ωB97M-V//ωB97X-D3(BJ) run on the gas-phase dissociative electron attachment e⁻ + Sn(NHMe)(NEtMe) → Sn(NHMe) + NEtMe⁻ (remark: not checked against measurements) finished: thermochemical onset at 0 K = 2.03 eV
rev-vdW-DF2 run on SiH3N(CH3)2 adsorbate on the silicon-terminated (111) face of TiSi2 in the C54 structure (remark: some starts fell apart, so it may be short-lived) finished: shortest interfacial N–Si bond, adsorbate N to surface Si = 1.97 angstrom, shortest Si(adsorbate)–Si(surface) bond length = 2.56 angstrom, shortest interfacial Si–Ti bond, adsorbate Si to surface Ti = 2.65 angstrom, shortest interfacial H–Ti bond, adsorbate H to surface Ti = 1.82 angstrom, length of the C–N bond in the adsorbed state = 1.48 angstrom, length of the N–Si bond in the adsorbed state = 1.89 angstrom